Computed values

According to DFT (LDA), polar orthorhombic (Pca21) Hf0.5Zr0.5O2 with Ge on 3.12% of the cation sites and Ti on 3.12% of the cation sites (stress-free, one quasi-random Hf15Zr15GeTiO64 cell, single domain, axis 1 the long one and 3 along the polarization as counted from fluorite) (remark: not checked against measurements) has a second-order elastic constant C11 of 375 GPa, a second-order elastic constant C22 of 395 GPa, a second-order elastic constant C33 of 386 GPa, a second-order elastic constant C23 of 133 GPa, a second-order elastic constant C13 of 117 GPa and a second-order elastic constant C12 of 148 GPa.

According to DFT-r2SCAN, Al_Si at the (110) stacking fault in MoSi2 (I4/mmm) (with a shift of 1/4[1-11]) has a Bader charge of Al at the site nearest the fault plane of 1.98 e, a nearest-neighbour distance of Al at the site closest to the fault plane of 2.573 Å, a Bader charge on Al in the bulk-like region far from the fault of 1.96 e, an Al nearest-neighbour distance far from the fault plane of 2.574 Å and a relaxation volume at a bulk-like site far from the fault plane of 2.2 Å³.

According to RPBE, H2 adsorbed on bare Co(0001) (coverage 1.19 per nm², intact) (remark: the same calculation in r2SCAN+rVV10 missed its lab check; partly dissociated, with a bond stretched by over 18%; at best metastable, as a reacted form is lower in r2SCAN+rVV10) has a binding energy to the surface (negative if bound) of -0.04 eV.

At the rev-vdW-DF2 level, NbCl5 on clean Ir(111) (coverage 0.98 per nm², intact) (remark: the same calculation in r2SCAN+rVV10 missed its lab check) shows a binding energy to the surface (negative if bound) of -2.73 eV.